Simulation summary

| compound | symmetry | system | theory | remark | result |
|---|---|---|---|---|---|
| CuCdGaS3 | Cm | +3% biaxial strain in the (001) plane | PET-OMAD-S (machine-learned potential) | - | energy relative to the unstrained cell 9.747 meV/atom; mean in-plane stress, positive in tension 2.536 GPa |
| triclinic Lu₃AgO₆ (lutetium silver oxide) | P1̄, no. 2 | - | WC | doubtful | hole mass (harmonic mean over directions) 1.319 m_e |
| NaZnTeH | R-3m | - | rev-vdW-DF2 | - | formation energy -0.4 eV/atom |
| Mg3ScAg4 | P4/mmm | - | r2SCAN+D3(BJ)-ATM | - | density of states within about 0.2 eV of the Fermi level 0.433 states/eV per atom |
| In5GaAs4Sb2 | C222 | - | DFT (PBEsol) | - | calculated band gap 0.0 eV |
| orthorhombic intermetallic Ta₂ZnAl | Amm2, no. 38 | - | HSEsol | - | calculated band gap 0.0 eV |
| orthorhombic CuSiSO₂ | Pmc2₁, no. 26 | at 2 GPa | vdW-DF-C09 | doubtful: the run may have ended in a false, metastable or unconverged electronic or spin state | net magnetic moment 0.0 μB/atom |
| CdY2SiO6 | R-3 | on the lattice of CdLa2SiO6 | DFT (PBEsol) | - | lowest optical phonon at the zone centre (negative if imaginary) 109.0 cm⁻¹ |
| cubic Au₃AsSe₄ | P4̄3m, no. 215 | - | DFT-LDA | without LO-TO splitting | highest zone-center phonon frequency 174 cm-1 |
| Hf4Au4InGa3 | P-43m | at 2 GPa | DFT (PBEsol) | - | volume 20 Å³/atom |
| trigonal Cs₂KCl₃ (cesium potassium chloride) | P3̄m1, no. 164 | - | hybrid DFT (HSE06) | - | density 2.886 g/cm³; mean distance to the nearest neighbour 3.370 Å; lattice constant a 4.800 Å; lattice constant c 11.86 Å; mean distance from the Cl site to its 6 nearest neighbours 3.407 Å |
| orthorhombic Sr₃PbTe₄ (strontium lead telluride) | Pmmm, no. 47 | - | DFT (PBEsol) | - | bulk modulus 37 GPa |